First-principles data

Crystal  Space group  Case  Theory  Result  observed
HfTi2Mo2N5  R3m, rhombohedral  -  SevenNet-l3i5 (machine-learned potential)  frequency of the lowest Γ-point optical mode (negative values denote imaginary frequencies) 43.21 cm-1  -
Fe2TeS6  P4_2/mnm, tetragonal  at 5 GPa  rSCAN  magnetization M 0.5 μB per atom  -
HfMoSn2Se8  C2/m, monoclinic  -0.75% biaxial strain parallel to (010)  r2SCAN+rVV10  DOS near E_F (about ±0.4 eV) 0.371 states/eV per atom; electron spin polarization in an energy window around E_F 42.05 %; highest spin magnetic moment among all atomic sites 1.715 μB; strain energy E_s 0.754 meV per atom; direction-averaged in-plane stress σ_ip (positive for tension) -0.605 GPa  -
Mg3Cd3S4Se2  P3m1, trigonal  ε_biax = +3% in the (0001) plane, all other strains zero  DFT-PBEsol  average electron effective mass 0.16 m_e  -
ordered SrCuSi0.5Ge1.5  Amm2, orthorhombic  -  DFT-PBEsol  ΔH_f -0.4 eV atom⁻¹  -
InPS3  Immm  -  DFT-HSE06  energy at which optical absorption first reaches 10 per micrometre 3.583 eV; reflectivity at 589 nm 18.90 %; n(589 nm) 2.538; Im(ñ) at 589 nm 0.000; n(193 nm) 1.958; Im(ñ) at 193 nm 1.537  -
Sn4Pb  P-3m1, trigonal  -  DFT-PBEsol  bulk modulus K 53 GPa  -
ordered Sn0.5Ge0.5S0.5Se1.5  P3m1, trigonal  +2.4% biaxial strain parallel to (0001)  HSE06+D3  calculated VBM–CBM gap 0.7 eV  -
In2Se5  Cc  -2% uniaxial strain along [100]  r2SCANh  calculated VBM–CBM gap 2.0 eV  -
YAlO3  Pnma  -  HSE06+BSE  n_BSE(589 nm) 2.033  refractive index = 1.95
Cu2HgGeSeS2Te  Cm, monoclinic  using the Cu2HgSiSeS2Te cell parameters  DFT-r2SCAN  calculated VBM–CBM gap 0.2 eV  -
Y6PdIn2  P-62m, hexagonal  -  DFT-PBEsol  ΔH_f -0.5 eV atom⁻¹  -